DFT results

non-crystalline SnO2, reaction Sn-O + NH3 → Sn-NH2 + H-O of one molecule with one Sn-O bond, lowest found in a search over such bonds | rev-vdW-DF2 on r2SCAN+rVV10 geometries (remark: the same calculation in r2SCAN+rVV10 missed its lab check on reaction energies; a learned potential made the glass; the search is unsure in glasses with a metal) | energy of reaction from the separated gas molecule and glass, negative when energetically favored: -0.62 eV
Ru(10-10) bearing 4.4 terrace F per nm², etch step *RuF2 + *F → RuF3(g) (the Ru is an adatom, and takes F from the terrace), 0.92 nm² cell | r2SCAN+rVV10 (remark: not checked against measurements; r2SCAN+rVV10's magnetism here may be an artefact; the open-shell product is less sure) | reaction energy including product desorption: 4.73 eV
4H-SiC(0001) surface with each topmost Si atom terminated by one H atom, etch step (*C)SiF3 + HF(g) → *CH + SiF4(g) (HF breaking the last Si-C back bond; once the site has reacted with 2 HF), 0.98 nm² cell | rev-vdW-DF2//r2SCAN+rVV10 (remark: not checked against measurements; may include the relief of strain in an etched pit; on the hexagonally stacked one of this polytype's two terraces; other bonds change too) | ΔE (separated reactants → separated products): -2.97 eV | reaction energy ΔEr (free reactants to adsorbed products, desorption excluded): -3.27 eV | E_des of the gaseous product: 0.30 eV
splitting of surface-bound N(CH3)2 into adsorbed CH3NCH2 and one hydrogen adatom on the silicon-terminated (110) face of Mo3Si precovered with 8.9 carbon atoms per square nanometer, 1.35 nm² cell | optB88-vdW//rev-vdW-DF2 (remark: not checked against measurements; the surface itself rearranges; may include a further rebuilding of the surface) | ΔE_rxn (species adsorbed separately): 0.46 eV
Si0.5Ge0.5(100) 2×1 with a single H bonded to each dimer atom, etch step H(g) → H (on its neighbour Ge), with the surface's Ge-Ge parted (the first reaction of H• near the Si-Ge back bond of (*Ge)(*Si)SiH2; once the site has reacted with 1 H2), near the site: one Ge atom starts bonded to Si at 2.39, Ge at 2.43, Ge at 2.44, Ge at 2.45 Å, 1.22 nm² cell | HSE06-D3(BJ)//r2SCAN+rVV10 with a ωB97M-V cluster correction (remark: not checked against measurements; one random arrangement of the alloy) | reaction energy referenced to the separated reactants: -0.86 eV
non-crystalline Ta3N5, reaction Ta-N + NH3 → Ta-NH2 + H-N of one molecule with one Ta-N bond, at one 2.06 Å bond picked as typical, with the attacked Ta bonded to 5 N, and the leaving N to 4 Ta at angles of 100°, 112° and 134° to the bond | r2SCAN+rVV10 (remark: this method missed its lab check on reaction energies; a learned potential made the glass; other bonds change too; the search is unsure in glasses with a metal; the attacked bond doesn't fully break) | energy of reaction from the separated gas molecule and glass, negative when energetically favored: 1.48 eV
NH2 + O → NH + OH reaction with all species adsorbed on Hf/N-terminated HfN(100) | r2SCAN+rVV10//rev-vdW-DF2 (remark: not checked against measurements) | ΔE_rxn (species adsorbed separately): 0.44 eV
amorphous Al3O3N, reaction Al-N + H2 → Al-H + H-N of one molecule with one Al-N bond, at one 1.93 Å bond picked for a low product, with the attacked Al bonded to 2 O and 2 N, and the leaving N to 4 Al at angles of 100°, 107° and 107° to the bond | r2SCAN on r2SCAN+rVV10 geometries (remark: the same calculation in r2SCAN+rVV10 missed its lab check on reaction energies; a learned potential made the glass; other bonds change too; the search is unsure in glasses with a metal) | energy of reaction from the separated gas molecule and glass, negative when energetically favored: 0.11 eV